DFT results

1. tetragonal Ta2RuRh intermetallic (space group I4/mmm): DFT (r2SCAN) Ta 5d orbital occupancy per atom 3.8, occupied Ta 5d band center relative to the Fermi level -2.90 eV, Ru 4d orbital occupancy per atom 7.3, occupied Ru 4d band center relative to the Fermi level -2.90 eV, Rh 4d orbital occupancy per atom 8.2, occupied Rh 4d band center relative to the Fermi level -3.34 eV
2. trigonal silver gold fluoride (Ag8AuF6) (space group P-3): DFT (r2SCAN) closest Ag–F contact distance 2.34 Å, closest Ag–Au contact distance 2.77 Å
3. rhombohedral strontium ruthenium oxide (SrRu2O8) (space group R-3): DFT (r2SCAN) elastic tensor component C15 1.3 GPa
4. monoclinic ordered K1.5Na0.5CuP (space group Pm): hybrid DFT (HSE06) theoretical Eg 1.7 eV
5. monoclinic CrRh3Ir2 intermetallic (space group P21/m): r2SCAN with spin–orbit coupling magnetic anisotropy constant K 1.74 MJ/m³, magnetic anisotropy energy (MAE) 0.90 meV per magnetic atom, spin contribution to the magnetization 0.13 T
6. orthorhombic barium iridium boride (BaIrB) (space group Cmce): DFT (r2SCAN) closest Ir–B contact distance 2.08 Å, closest Ba–B contact distance 3.29 Å
7. hexagonal scandium indium oxide (ScInO3) (space group P63/mmc): DFT (r2SCAN) ΔEf -2.8 eV/atom
8. Co2Ta2O7 (space group C2/m): r2SCAN+U theoretical Eg 3.3 eV
9. monoclinic Ni3Sb2Se2 (space group C2/m): DFT (r2SCAN) hyperbolic window width 0.00 eV, average imaginary part of the interband relative permittivity (800–2500 nm) 43
10. hexagonal BaZnSn intermetallic (space group P63/mmc): DFT (r2SCAN) average Ba Bader charge 1.28 e, average Zn Bader charge -0.24 e, average Sn Bader charge -1.04 e
11. Tm3Rh4Ge13 (space group Pm-3n): DFT (r2SCAN) atomic volume 18 Å³/atom
12. ScPdIn2 (space group I4/mmm): DFT (r2SCAN) In 5p orbital occupancy per atom 2.2, occupied In 5p band center relative to the Fermi level -3.14 eV
13. tetragonal Ba2Au4GaSn3 intermetallic (space group P-4m2): DFT (r2SCAN) ΔEf -0.6 eV/atom
14. triclinic C21H16FN (space group P-1): r2SCAN+rVV10 shifted to the HSE06 gap refractive index at 589 nm in a direction 23° from the b axis 1.65, refractive index at 589 nm for light polarized at 31° to a 2.01, principal index of refraction at λ = 589 nm with vibration direction 29° from c 2.12
15. orthorhombic Sr3Ca2Mg intermetallic (space group Cmmm): DFT (r2SCAN) average Bader volume of Sr 30.8 Å3, average Bader volume of Ca 56.7 Å3, average Bader volume of Mg 66.5 Å3
16. trigonal PbInIO6 (space group P312): r2SCAN shifted to the HSE06 gap with spin–orbit coupling direct absorption onset at α = 1 μm⁻¹ 3.20 eV, theoretical absorption onset relative to the band gap 0.25 eV, direct absorption onset at α = 10 μm⁻¹ 3.64 eV, direct optical absorption coefficient α at λ = 589 nm 0.00 per μm, maximum theoretical PV efficiency for a 0.5-micrometer-thick absorber (direct absorption only) 2.6 %